Computed values

Task: estimate the r2SCAN result for TmIr3B2 in P6/mmm.
Answer: r2SCAN full-QHA average linear CTE at 300 K 9.6 ×10⁻⁶ K⁻¹